First-principles data

Calculations on Rb₂AgCrF₆ [Fm3̄m, cubic] (under uniaxial strain of -2% in the [110] direction) with DFT (PBE) yield a net magnetic moment μ of 0.30 μB per atom.
Calculations on Pb₂TiHfO₆ [Amm2, orthorhombic] with DFT (PBE) yield a V/N of 13.9 Å3/atom.
With DFT (PBEsol), we obtain for W₃MoO₁₂ [Pmm2, orthorhombic] (-4.5% biaxial (001) strain at constant perpendicular cell length) an average nearest-neighbor distance ⟨d_NN⟩ of 1.785 Å, a minimum first-shell coordination distance d_min of Mo of 1.703 Å and a longest center-to-vertex distance in the Mo coordination polyhedron of 1.828 Å.
With DFT (PBEsol), we obtain for HfTi2NiSi4 [Pm] (-0.5% uniaxial strain along [001]) a theoretical bandgap of 0.00 eV.
Calculations on Ga₅AsSb₄ [I4̄m2, tetragonal] (ε_biax = -1% in the (110) plane) with DFT (PBE) yield a lattice constant a of 4.337 Å, a unit-cell parameter c of 30.19 Å, a density ρ of 5.326 g/cm³, an average nearest-neighbor distance ⟨d_NN⟩ of 2.632 Å, a minimum first-shell coordination distance d_min of Ga of 2.554 Å and a longest center-to-vertex distance in the Ga coordination polyhedron of 2.666 Å.
Calculations on Ca₂ZrTiO₆ [P4/mmm, tetragonal] (lattice fixed to that of Pb₂ZrTiO₆) with DFT (PBEsol) yield an elastic stiffness c33 of 288.8 GPa and an elastic stiffness c44 of 73.61 GPa.
Calculations on Ni3Au [Pm-3m] with DFT-LDA (remark: doubtful) yield an avg. Fermi velocity v_F of 1.887 10⁵ m/s.
Calculations on Ru4RhCoAl6 [P4mm] with WC yield a density of states N(E) averaged over approximately E_F ± 0.4 eV of 0.543 states/eV per atom.
With DFT (PBEsol), we obtain for InGaN₂ [P4̄m2, tetragonal] (under uniaxial strain of +1.5% in the [001] direction) a lowest zone-center optical phonon frequency (negative if imaginary) of 143.9 cm-1.
With CHGNet 0.3.0 (machine-learned potential), we obtain for HgZn₂SeTe₂ [P3m1, trigonal] (under 2 GPa) (remark: doubtful: it relaxed to a cell whose proportions differ from the given one's by over 8%; without LO-TO splitting) a highest optical phonon frequency at Γ of 171 cm-1.
Calculations on V₂W₃C₂N₃ [Pm, monoclinic] with SevenNet-l3i5 (machine-learned potential) yield a VRH shear modulus G of 155.3 GPa, a modulus of elasticity (Hill average) of 407.6 GPa, a Poisson's ratio (Hill) of 0.312, a longitudinal sound velocity v_l (polycrystalline) of 6.865 km s⁻¹, an isotropic aggregate V_S of 3.585 km s⁻¹ and a Θ_D (elastic) of 556.3 K.
With DFT (PBEsol), we obtain for WIr₃O₈ [C2/m, monoclinic] (ε_biax = -1.5% in the (100) plane) a longest center-to-vertex distance in the O coordination polyhedron of 2.042 Å.